Compound; Case; Functional; Remark; Result
clean Pt(111); As atom (bonded to 3 Pt of the surface) of reacted AsH3 (split into As (on Pt) and 3 × H (on Pt)), adsorbed at a surface density of 0.94 × 10¹⁴ per cm²; RPBE ΔSCF on r²SCAN+rVV10 geometries; "not checked against measurements; other products may be lower"; E_B(As 3d5/2) + Φ(adsorbate-free surface) − E_B(As 3d5/2 of As bonded to 3 H in gas-phase AsH₃) -2.29 eV
α-cristobalite SiO2(101) with 4.9 single silanols per nm²; "As atom (in a molecule with no bond to the surface; bonded to 3 C) of intact adsorbed AsEt3, coverage 0.61 per nm²"; r²SCAN ΔSCF on r²SCAN+rVV10 geometries; not checked against measurements; "core-level As 3d5/2 binding-energy shift (relative to As bonded to 3 C in gaseous AsEt3) 0.05 eV; initial-state part of the As 3d5/2 shift (relative to As bonded to 3 C in gaseous AsEt3) 0.72 eV; final-state (screening) part of the As 3d5/2 shift (relative to As bonded to 3 C in gaseous AsEt3) -0.67 eV"